Calculated properties

DFT-r2SCAN gives monoclinic Te₂SeSO₈ (Cm) (+3% biaxial strain parallel to (010), zero out-of-plane strain) an average nearest-neighbor distance of 1.715 Å, a shortest Se–neighbor distance in the first coordination shell of 1.698 Å and a largest Se–ligand distance in the first coordination shell of 1.720 Å.

DFT-r2SCAN predicts that rhombohedral SrThCl₆ (R3̄) (shear strain of +0.75% between the [112̄0] and [0001] directions) has an average nearest-neighbor distance of 2.722 Å, a shortest Cl–neighbor distance in the first coordination shell of 2.695 Å and a largest Cl–ligand distance in the first coordination shell of 2.913 Å.

DFT-r2SCAN gives tetragonal SrCu₂O₂ (I4₁/amd) (uniaxial strain ∥ [110]: +1.6%, transverse dimensions constant) an average nearest-neighbor distance of 1.960 Å, a shortest O–neighbor distance in the first coordination shell of 1.835 Å and a largest O–ligand distance in the first coordination shell of 1.835 Å.

r2SCAN+D3(BJ) predicts that monoclinic TiPt₂S₃Se₃ (Cm) (-2.25% biaxial strain parallel to (001), zero out-of-plane strain) has an average nearest-neighbor distance of 2.397 Å, a shortest S–neighbor distance in the first coordination shell of 2.312 Å and a largest S–ligand distance in the first coordination shell of 2.500 Å.

DFT-r2SCAN gives ZnY3N (Pmmm) (on the lattice of MgY3N) an average nearest-neighbor distance of 2.640 Å and a Zn-site bond length averaged over the 12 nearest neighbours of 3.489 Å.

DFT-r2SCAN gives orthorhombic HfTi₂GeO₈ (Imm2) (in the HfSn₂GeO₈ lattice) an average nearest-neighbor distance of 1.973 Å and a Ti-site bond length averaged over the 6 nearest neighbours of 2.023 Å.

DFT-r2SCAN predicts that monoclinic KMgCuS₂ (P2/c) (shear strain of +1.5% between the [001] and [010] directions) has an average nearest-neighbor distance of 2.427 Å, a shortest Cu–neighbor distance in the first coordination shell of 2.133 Å and a largest Cu–ligand distance in the first coordination shell of 2.135 Å.

DFT-r2SCAN gives β-magnesium silicide (shear strain of +3% between the [001] and [110] directions) an average nearest-neighbor distance of 2.708 Å, a shortest Si–neighbor distance in the first coordination shell of 2.708 Å and a largest Si–ligand distance in the first coordination shell of 2.774 Å.

r2SCAN+D3(BJ) gives trigonal cadmium oxide (CdO) (P3₂21) (in the HgO lattice) an average nearest-neighbor distance of 2.307 Å and a Cd-site bond length averaged over the 2 nearest neighbours of 2.307 Å.

DFT-r2SCAN predicts that rhombohedral Cd₄Zn₃S₅Te₂ (R3m) (+1% biaxial strain parallel to (0001), zero out-of-plane strain) has an average nearest-neighbor distance of 2.495 Å, a shortest Cd–neighbor distance in the first coordination shell of 2.519 Å and a largest Cd–ligand distance in the first coordination shell of 2.818 Å.

DFT-r2SCAN gives tetragonal SrGaScS₄ (P4/nbm) (in the SrGaAlS₄ lattice) an average nearest-neighbor distance of 2.448 Å and a Sc-site bond length averaged over the 4 nearest neighbours of 2.393 Å.

DFT-r2SCAN predicts that monoclinic ZrTi₃Si₄ (Cm) (uniaxial strain ∥ [100]: +2%, transverse dimensions constant) has an average nearest-neighbor distance of 2.503 Å, a shortest Zr–neighbor distance in the first coordination shell of 2.627 Å and a largest Zr–ligand distance in the first coordination shell of 2.892 Å.